SrFe2NAs (space group Cmcm), (100)-oriented surface, 7.7 Å slab by DFT-HSE06 (remark: doubtful: it includes the strain energy of another functional's geometry) → surface energy -0.5 J/m2
ordered Ga0.5Al0.5Sb (space group I-42d), (110)-oriented surface, 8.7 Å slab by DFT-PBEsol → surface energy 0.6 J/m2
Ga4NP2As (space group Cm), (010)-oriented surface, 7.4 Å slab by PET-OMAD-S (machine-learned potential) → surface energy 0.7 J/m2
TlSe-type TlInTe2 (space group I4/mcm), (101) surface, 10.8 Å film by rev-vdW-DF2 (remark: doubtful: it includes the strain energy of another functional's geometry) → surface energy 0.5 J/m2
Hf3NbC2Si2 (space group P3m1), (11-20)-oriented surface, 6.4 Å slab by PET-OMat-S (machine-learned potential) → surface energy 2.0 J/m2
Mn2GeSe4 (space group I-42m), (101)-oriented surface, 5.1 Å slab by DFT-PBEsol (remark: not the ground state) → surface energy 0.2 J/m2
TaVWSi6 (space group Fmm2), (010) surface, 7.9 Å film by DFT-PBEsol → surface energy 2.4 J/m2
InGa2Al2Sb5 (space group Cm), (010)-oriented surface, 6.6 Å slab by DFT-PBEsol → surface energy 0.6 J/m2
InAlPAs (space group Cm), (010)-oriented surface, 8.2 Å slab by DFT-HSE06 → surface energy 0.7 J/m2
Ga4AlP4Sb (space group Cm), (010)-oriented surface, 3.9 Å slab by DFT-HSE06 → surface energy 0.6 J/m2
K2CdSbH (space group P2_1/m), (010)-oriented surface, 7.2 Å slab by DFT-PBEsol → surface energy 0.3 J/m2
Pb4SnTe5 (space group I4/mmm), (100)-oriented surface, 6.8 Å slab by DFT-HSE06 (remark: doubtful: it includes the strain energy of another functional's geometry) → surface energy 0.5 J/m2
BaSrSi (space group Pnma), (100)-oriented surface, 12.6 Å slab by PET-OMat-S+D3(BJ) (machine-learned potential) → surface energy 0.6 J/m2
AuCoS2 (space group R-3m), (11-20) surface, 10.0 Å film by WC (remark: doubtful: it includes the strain energy of another functional's geometry) → surface energy 1.1 J/m2
Mg2SiO4 (space group Fddd), (001)-oriented surface, 8.1 Å slab by MACE-MPA-0 (machine-learned potential) → surface energy 1.1 J/m2
Nb4VIr5 (space group P4/mmm), (110)-oriented surface, 8.0 Å slab by HSE12 (remark: doubtful: it includes the strain energy of another functional's geometry) → surface energy 3.3 J/m2
Ti3AsSe3 (space group P6_3/m), (11-20)-oriented surface, 9.8 Å slab by DFT-PBEsol → surface energy 1.1 J/m2
Cu2Sn3 (space group P63/mmc), (0001) surface, 12.6 Å film by DFT-r2SCAN → surface energy 0.7 J/m2
Pt3CuAl2 (space group P4/mmm), (110) surface, 8.0 Å film by DFT-r2SCAN → surface energy 1.7 J/m2
K2TlVSe4 (space group I-42m), (001)-oriented surface, 7.6 Å slab by DFT-PBEsol → surface energy 0.2 J/m2
Ca4AlSn3 (space group I4/mcm), (101)-oriented surface, 8.0 Å slab by PET-OMat-S (machine-learned potential) → surface energy 0.7 J/m2
HfNbSn (space group I4/mmm), (001)-oriented surface, 15.2 Å slab by DFT-HSE06 (remark: doubtful: it includes the strain energy of another functional's geometry) → surface energy 1.3 J/m2
Ti2TaMo6 (space group C2/m), (010) surface, 13.2 Å film by DFT-HSE06 (remark: doubtful: it includes the strain energy of another functional's geometry) → surface energy 3.1 J/m2
K2HOBr (space group P2_1/m), (100)-oriented surface, 12.6 Å slab by SCAN (remark: doubtful: it includes the strain energy of another functional's geometry) → surface energy 0.2 J/m2